DFT results

Crystal, System, Method, Remark, Result
bare monoclinic HfO2(001), "C atom (bonded to 3 H and Si; one of 5 alike) of intact adsorbed SiMe3(NHSiMe3), coverage 0.95 per nm²", HSE06 ΔSCF on r²SCAN+rVV10 geometries, "not checked against measurements; the surface is metastable, as it has a lower form; at best metastable, as a reacted form is lower; a bond of the surface opens", core-level C 1s binding-energy shift (relative to C bonded to 3 H and Si in gaseous SiMe3(NHSiMe3)) 0.01 eV
slab of Si(110) whose top-layer atoms are each capped with one H, "etch step (*Si)(*SiH)2Si• + C2F6(g) → (*Si)(*SiH)2SiF + CF3(CF2)(g) (the dangling bond taking F from C2F6), simulation cell of 1.25 nm²", r²SCAN+rVV10, -, "dipole change Δμ per cell along the outward surface normal (TS minus starting surface) 0.07 e Å; Hirshfeld charge of the reacting Si in the TS 0.08 e; Hirshfeld charge of the reacting F in the TS -0.15 e; Hirshfeld charge of the reacting C in the TS 0.23 e; outward surface dipole change per cell from before to after the step, with any gas-phase product removed -0.09 e Å"